- a-Y2O3/a-SiO2 interface with a nearby oxygen vacancy, 1.3 Å from interface 1 in a-Y2O3, coordinated by 4 Y: r2SCAN meta-GGA (remark: one site in one model; the glass itself may hold the carrier; the same calculation in HSE06 missed its lab check) trap energy ET − EV for the +1/0 transition, with respect to the a-Y2O3 valence band 3.50 eV
- amorphous In-Ga oxide (In:Ga = 1:5), Ga atom (bonded to 5 O; to 4 O without the defect; 2.90 Å from the defect) at interstitial H (charge -1; as a hydroxyl; nearest metals Ga at 2.6 Å, In at 2.7 Å, Ga at 2.8 Å, Ga at 2.9 Å and Ga at 3.2 Å): r2SCAN meta-GGA (remark: such values missed their lab check; a learned potential made the glass; metals trap two of the electrons, and in HSE06 such forms are almost never as stable as charge +1; includes a lasting rearrangement of the glass) ⁷¹Ga C_Q 18.3 MHz, quadrupole asymmetry parameter η 0.48
- the gas-phase ligand exchange Ti(N(CH3)2)4 + SiH2Cl2 → TiH(N(CH3)2)3 + SiHCl2N(CH3)2: ωB97X-D3(BJ) relative entropy ΔS of the singlet TS in step 1 of 2 at 298 K and 1 bar (separated reactants as zero) -223.5 J/(mol K), zero-point correction to the barrier measured from the separated reactants for step 1 of 2 on the singlet pathway 16.5 kJ mol⁻¹
- amorphous indium gallium zinc oxide with an atomic ratio of In:Ga:Zn = 2:1:1, O atom (bonded to 4 In; 3.39 Å from the defect) at an O vacancy holding one H (charge +1; as H on metal; the missing O was bonded to 1 In, 2 Ga and 1 Zn; nearest metals Ga at 1.8 Å, Zn at 1.8 Å, In at 2.2 Å, Ga at 2.9 Å and In at 3.7 Å): HSE06 on r2SCAN geometries (remark: such values missed their lab check; a learned potential made the glass) electric quadrupole coupling constant C_Q of the O-17 nucleus 3.00 MHz
- the reaction Hf(NH3)CpCl* → HfCpCl* + NH3* on Hf/N-terminated HfN(100): harmonic transition-state theory on rev-vdW-DF2 (remark: this method missed its lab check on barriers) log10(k1/s⁻¹), forward step, T = 200 °C 11.3, log10(k1/s⁻¹), forward step, T = 300 °C 11.5, log10(k1/s⁻¹), forward step, T = 400 °C 11.7, log10 kb (s⁻¹ per site, unit coverages) at 300 °C 5.1
- tetragonal (P42/nmc) phase of Hf0.5Zr0.5O2 with cation-site Y on 12.5% of cation sites and anion-site F on 6.25% of anion sites, relaxed lattice parameters and positions (zero stress), one Hf14Zr14Y4O60F4 SQS, no configurational averaging: r2SCAN+rVV10 (remark: the tetragonal cell is distorted, and is tetragonal only on average) ECN of O 3.4, mean bond distance of O to its bonded neighbours 2.158 Å, ECN of F 2.3, mean bond distance of F to its bonded neighbours 2.145 Å
- polar orthorhombic (Pca21) HfO2 with Sc on 12.5% of the cation sites and Mo on 6.25% of the cation sites, stress-free, one quasi-random Hf26Sc4Mo2O64 cell, uniform polarization reversal through the tetragonal structure: DFT (PBEsol) (remark: the same calculation in r2SCAN+rVV10 missed its lab check; the tetragonal structure is distorted; real films switch at far lower fields) Ec,int from the path's maximum slope, forward direction 14.3 MV/cm, homogeneous-switching coercive field from the path's steepest slope, backward 12.3 MV/cm
- bare (0001) surface of hexagonal La2O3, etch step *LaBr2 + HBr(g) → *LaBr2-Br + H (on 1 O), where Br is shared with La (HBr splitting its H-Br bond; once the site has reacted with 2 HBr), simulation cell of 1.20 nm²: HSE06-D3(BJ)//r2SCAN+rVV10 (remark: not checked against measurements) adsorption energy of the pre-reaction complex (negative if exothermic) -0.45 eV, energy of reaction (infinitely separated reactants to product) -2.44 eV